Calculated properties

HSE06 gives Cl on C's site next to Ti on Si's site in 4H-SiC (space group P63mc) (4H polytype, charge +1, spin 1, on the quasi-cubic site of C and the quasi-cubic site of Si, about Cs symmetry, nucleus: Ti with 4 C at 1.96 to 2.38 Å, 1 Cl at 2.41 Å and 1 Si at 2.63 Å, part of the defect and with the most spin) (remark: transition-metal guests' couplings missed their lab check; the ground state is unsure; the orbital term is left out, and may be large) an axial ⁴⁷Ti hyperfine coupling b (A∥ = a + 2b) of 6.19 MHz.

PBEsol on HSE06 geometries predicts that the point defect Ti<sub>Ga</sub> in monoclinic gallium oxide (charge 0, spin 1/2, on the Ga site with 6 O at a mean 2.00 Å, about Cs symmetry, nucleus: Ti with 6 O at 1.96 to 2.14 Å, part of the defect and with the most spin) (remark: transition-metal guests' couplings missed their lab check; the orbital term is left out, and may be large) has an axial ⁴⁷Ti hyperfine coupling b (A∥ = a + 2b) of 12.0 MHz.